Calculated properties

compound, symmetry, functional, remark, formation energy [eV per atom], experimental value
La2PdCuZn4, Amm2, HSE06, -, -0.51, -
Sc3Zn2Ga, P4/mmm, PBEsol, -, -0.48, -
CdN6, C2, r²SCAN, -, 0.47, CdN6 (Pbca): formation enthalpy 107.8 kcal/mol (298 K)
NbTi3C2, Pm, r²SCAN, -, -0.72, -
Cd4SnSe2Te3, R3m, r²SCAN, -, -0.47, -
ZnHfN2, I41/amd, PET-OMAD-S (machine-learned potential), -, -1.06, -
Na2HgTe, Fm-3m, r²SCAN, -, -0.79, -
In3Ga2AsP4, R3m, OFR2, doubtful: it includes the strain energy of another functional's geometry, -0.32, -
CuIrS2, P21/m, PET-OMat-S (machine-learned potential), -, -0.29, -
LaNiZnGe2, I-4m2, rSCAN, doubtful: it includes the strain energy of another functional's geometry, -0.64, -
Zn5Se3Te2, Imm2, r²SCAN, -, -0.72, -
SrCu2O4, I41/a, r²SCAN, -, -1.47, -
HfTi2GeO8, Cmmm, PBEsol, -, -2.89, -
CaLaPdGa, F-43m, PBEsol, -, -0.57, -
TlPS2TeSe, P1, PET-OMAD-S (machine-learned potential), -, -0.09, -
BeGePAs, Cc, r²SCAN, -, -0.29, -